When a bilayer of WSSe (Se-W-S from the bottom) on WSe2 with its upper layer shifted 5/12 of the cell's long diagonal from AbA AbA stacking (sites lettered from the bottom, anions in capitals, strained to a common lattice, AbA BcB is at 1/3) is calculated with r2SCAN+rVV10 (remark: not checked against measurements), the total energy relative to the AbA BcB configuration is 7.64 meV per unit cell, the spacing of the atomic planes bounding the van der Waals gap is 3.364 Å and the electrostatic potential difference (vacuum above minus vacuum below) is -728.4 mV.